{"compound": "bare W(110) vs. amorphous Si3N4, NH2 and NH densities 4.3 and 4.3 nm⁻²", "system": "initial uptake of trichloro(cyclopentadienyl)hafnium after the inhibitor acetic acid (100 Pa; a full layer wherever it stays), precursor at 10 Pa", "method": "transition-state theory on r²SCAN+rVV10 (no better than guessing on published processes)", "remark": "this method missed its lab check on sticking probabilities; first steps on ideal surfaces, not a film's selectivity; one patch of a glass that a learned potential made; the limits are for a further step that takes 1 s or no time; the slab has a lower form; this approach missed its lab check on selectivity; uptake on Si3N4 may be too low; uptake on W(110) is rough", "lower limit of log_10[R_uptake(W(110))/R_uptake(Si3N4)] at 150 °C": -19.7, "lower limit of log_10[R_uptake(W(110))/R_uptake(Si3N4)] at 250 °C": -18.0, "lower limit of log_10[R_uptake(W(110))/R_uptake(Si3N4)] at 350 °C": -16.9, "upper estimate of log10 of the uptake rate on W(110) relative to Si3N4 at 150 °C": -12.7, "upper estimate of log10 of the uptake rate on W(110) relative to Si3N4 at 250 °C": -9.9, "upper estimate of log10 of the uptake rate on W(110) relative to Si3N4 at 350 °C": -8.0}